DFT results

Task: estimate the rev-vdW-DF2 result for surface decomposition of CH3NH2* to CH3NH* + H* on the Si termination of tetragonal-phase MoSi2(112).
Answer: breaking N-H bond distance at the TS 1.50 Å, magnitude of the TS imaginary frequency with the slab atoms held fixed 1125 cm⁻¹, total net Bader charge of the adsorbed species in the TS geometry -0.59 e and ZPE(TS) − ZPE(reactant state) -0.22 eV

Q: What does r2SCAN+rVV10 give for one Pt atom on defect-free freestanding single-layer 1H-MoTe2 (remark: not checked against measurements)?
A: The out-of-plane migration barrier through the layer, starting at the deepest site is 1.42 eV.

Task: estimate the ωB97M-V//ωB97X-D3(BJ) result for the gas-phase ion-pair formation e⁻ + WOCl4(SMe2) → WCl4(SMe2)⁺ + O⁻ + e⁻ (remark: not checked against measurements).
Answer: thermodynamic threshold energy at 0 K 11.62 eV

Task: estimate the ωB97M-V/SMD//B3LYP-D4 result for the fourth transition state in the aqueous cleavage of the Si-O bond of SiF3-OSi(OH)3 (a cluster model of SiO2) by H2PO4⁻ (3 further explicit waters, etchant at 1 mol/L, associative path; at this point: H transfer).
Answer: WBI(Si–O_leaving) 0.43, IAO net charge q(Si) of the central atom 1.94 e and net atomic charge of the leaving O from IAO population analysis -0.94 e

Task: estimate the HSE06 result for Ga on N's site in wurtzite GaN (P63mc) (charge 0, spin 1, about C3v symmetry, nucleus: N with 4 Ga at 1.93 to 1.97 Å, 3.25 Å from the atom with the most spin, mean of 6 alike).
Answer: PAW-sphere p spin population of the atom 0.046 electrons

Q: What does r2SCAN with semicore states give for an O atom (bonded to 2 In and 2 Zn at 1.92 to 2.20 Å) in amorphous oxide of In and Zn in the atomic ratio 1:5 (sample 1, generated by quenching, no defect introduced) (remark: such values missed their lab check; a learned potential made the glass)?
A: The ¹⁷O C_Q is -2.82 MHz.

Q: What does transition-state theory on rev-vdW-DF2//r2SCAN+rVV10 give for Si3H8 adsorbed on dehydrated amorphous SiO2 with 1.4 free OH groups per nm² and strained, exposed Si atoms (at a gas pressure of 10 Pa, in a 1.45 nm² simulation cell) (remark: not checked against measurements; one patch of a glass that a learned potential made; the slab has a lower form)?
A: The log10 of the equilibrium fractional coverage by the intact molecule at 250 °C, ignoring reactions is -8.8.

Q: What does HSE06 on r2SCAN geometries give for an O atom (bonded to 1 In and 2 Ga; 3.55 Å from the defect) at interstitial H (charge -1; as H on metal; nearest metals Zn at 1.6 Å, Zn at 1.7 Å, Ga at 2.5 Å, Ga at 2.8 Å and In at 3.5 Å) in am-InGaZnO4 (remark: such values missed their lab check; a learned potential made the glass; usually not the lowest form at this charge; includes a lasting rearrangement of the glass)?
A: The ¹⁷O C_Q is 5.62 MHz.

Q: What does PBEsol give for the band of the O-H stretch of hydrogen-bonded OH bonded to two Hf (one mode per cell) at the reacting site before the step O-H* + ZnEt2 → O-ZnEt* + C2H6 on OH-covered monoclinic HfO2(-111) (2.3 terminal OH nm⁻², 2.3 bridging OH nm⁻²) (supercell cross-section 1.3 nm²) (remark: not checked against measurements)?
A: The out-of-plane IR intensity per cell is 47 km/mol.

Q: What does r2SCAN give for Fe_Ti in anatase TiO2?
A: The Bader charge of the Fe atom in charge state +1 is 2.02 e, the Bader charge of the Fe atom in charge state 0 is 2.00 e, the Bader charge of the Fe atom in charge state -1 is 1.92 e and the Bader charge of the Fe atom in charge state -2 is 1.74 e.

Q: What does optB88-vdW//r2SCAN+rVV10 give for the reaction MoO2Cl2 → MoO2Cl* + Cl* at a full inhibitor layer of diethyl sulfide (bound by Et2S → C2H5S* + C2H5*; 2.2 per nm²) on pristine TiN(100) (simulation cell cross-section 1.78 nm²) (remark: not checked against measurements; its electronic state is in doubt)?
A: The ETS relative to the separated reactants is -1.77 eV, the activation energy from the adsorbed state is 1.00 eV and the change in transition-state energy on inhibition, inhibited minus uninhibited, most favourable site on each surface is 1.71 eV.

Task: estimate the CCSD(T)//ωB97X-D3(BJ) result for the dissociation of an isolated SiFCl2 molecule into SiCl2 and F⁻ upon capture of a free electron (remark: not checked against measurements).
Answer: thermodynamic threshold energy at 0 K 1.28 eV